When an O atom (bonded to 4 Hf at 2.12 to 2.40 Å; 4.1 Å into the monoclinic HfO2(010) from the electrode's outer plane) in a stack of monoclinic HfO2(010) between Mo(110) electrodes is calculated with PBEsol ΔSCF on r2SCAN geometries (remark: atoms' shifts narrowly missed their lab check; one small model of the interface; the shift's zero is unsure by a few tenths of an eV), the core-level O 1s binding-energy shift (relative to the mean line 3 to 5.5 Å from the metal in the monoclinic HfO2(010)) is -0.05 eV, the initial-state part of the O 1s shift (relative to the mean line 3 to 5.5 Å from the metal in the monoclinic HfO2(010)) is -0.07 eV and the final-state (screening) part of the O 1s shift (relative to the mean line 3 to 5.5 Å from the metal in the monoclinic HfO2(010)) is 0.02 eV.

When an O atom (of a hydroxyl; neighbours Ga at 1.90 Å (which has 4 O), Ga at 2.06 Å (5 O); H at 1.002 Å; 1.0 Å from the defect) at an O vacancy holding two H (charge +2; as one H on metal and a hydroxyl; the missing O was bonded to 1 Ga and 2 Zn; nearest metals Ga at 2.1 Å, Zn at 2.2 Å, Zn at 2.5 Å, Zn at 3.3 Å and Ga at 3.9 Å) in low-density amorphous InGaZnO₄ (5.53 g/cm³) is calculated with HSE06 ΔSCF on r2SCAN geometries (remark: a learned potential made the glass; without the cell's charged background, about 0.2 eV higher per unit of positive charge), the core-level O 1s binding-energy shift (relative to its element's mean in the defect-free film) is 1.85 eV.

When an O atom (bonded to C, and to Hf of the surface; O-C 1.27 Å, O-surface Hf 2.20 Å) of intact adsorbed CoCp(CO)2 on OH-terminated m-HfO₂(1̄11) (terminal OH: 2.3 nm⁻², bridging OH: 2.3 nm⁻²) (surface coverage 0.76 nm⁻²) is calculated with PBEsol ΔSCF on r2SCAN+rVV10 geometries (remark: not checked against measurements; a bond of the surface opens), the core-level O 1s binding-energy shift (relative to O bonded to C in gaseous CoCp(CO)2) is -2.54 eV.

We ran r2SCAN ΔSCF on r2SCAN+rVV10 geometries on an O atom (in a molecule with no bond to the surface; bonded to S; accepting 2 H bonds from O) of intact adsorbed MeSO3H on α-cristobalite SiO₂(101) with 4.9 Q³ silanols/nm² (surface coverage 0.61 nm⁻²) (remark: not checked against measurements) and found that its core-level O 1s binding-energy shift (relative to O bonded to S in gaseous MeSO3H) is -0.50 eV, its initial-state part of the O 1s shift (relative to O bonded to S in gaseous MeSO3H) is 0.45 eV and its final-state (screening) part of the O 1s shift (relative to O bonded to S in gaseous MeSO3H) is -0.95 eV.

We ran r2SCAN ΔSCF on an O atom (neighbours Ga at 1.83 Å (which has 4 O), Zn at 1.92 Å (4 O), Zn at 1.92 Å (4 O); 3.5 Å from the defect) at an O vacancy (charge 0; the missing O was bonded to 2 In and 1 Ga; nearest metals Ga at 1.6 Å, In at 1.7 Å, In at 2.2 Å, Zn at 2.7 Å and Ga at 2.7 Å) in amorphous 1:3:2 indium-gallium-zinc oxide (remark: not checked against measurements; a learned potential made the glass) and found that its core-level O 1s binding-energy shift (relative to its element's mean in the defect-free film) is -0.32 eV.